| Crystal | Space group | Theory | Log moment slope with log volume | Hydrostatic bulk modulus [GPa] |
|---|---|---|---|---|
| half-Heusler NiTiSb | - | DFT (r2SCAN) | 4.83 | 131 |
| IrLa₅Ge₂N | Cmc2₁ | DFT (r2SCAN) | 8.37 | 57.0 |
| NiCoGd₃ | C2/m | DFT (r2SCAN) | 0.32 | 48.8 |
| RhCoTa | P6₃/mmc | DFT (r2SCAN) | 3.25 | 250 |
| Ga₂CuMn | P4/mmm | DFT (r2SCAN) | 1.08 | 97.5 |
| SrMn2C2 | I4/mmm | DFT (r2SCAN) | 0.49 | 118 |
| ZrMg₅Sc₂ | Amm2 | DFT (r2SCAN) | 2.61 | 52.8 |
| VTiAs₂ | P-3m1 | DFT (r2SCAN) | 1.32 | 103 |
| GaPdRhMn | I-4m2 | DFT (r2SCAN) | 0.40 | 177 |
| IrRh₂Ni₄Co | P2/m | DFT (r2SCAN) | 1.03 | 239 |
| In₄FeMg | Pmma | DFT (r2SCAN) | 1.13 | 49.6 |
| PdNi₆Fe₅ | Cmmm | DFT (r2SCAN) | 0.61 | 189 |
| LaYSn | I4/mmm | DFT (r2SCAN) | 0.49 | 53.2 |
| Mn₃CuO₈ | R-3m | r2SCAN+U+rVV10 | 0.11 | 46.8 |
| Fe₂La₅ | C2/c | DFT (r2SCAN) | 2.18 | 29.5 |
| Cr₄YC₄ | I4/m | DFT (r2SCAN) | 2.66 | 202 |